Computed values

With GAM, we obtain for AgCs5O2Te in P4/mmm, no. 123 a conduction-band effective mass of 0.47 m0.
Calculations on C5PbSi4 in P3m1, no. 156 with r2SCAN meta-GGA yield a conduction-band effective mass of 0.39 m0.
With r2SCAN meta-GGA, we obtain for BiCa3H3Sb2Zn3 in R3, no. 146 a conduction-band effective mass of 0.24 m0.
Calculations on MgO6Sn2Zn in R3, no. 146 with DFT-LDA yield a conduction-band effective mass of 0.24 m0.
With TASK, we obtain for As4Be2SiSn in I-4, no. 82 a conduction-band effective mass of 0.28 m0.
Calculations on strontium hexafluorogermanate in R-3, no. 148 with HSEsol+SOC yield a conduction-band effective mass of 0.61 m0.
With r2SCAN meta-GGA, we obtain for Co2O6SbSc in R3, no. 146 (remark: not the ground state) a conduction-band effective mass of 2.31 m0.
Calculations on H2SeTeTl2 in P-1, no. 2 with rVV10 (remark: doubtful: it relaxed to a cell whose proportions differ from the given one's by over 8%) yield a conduction-band effective mass of 0.29 m0.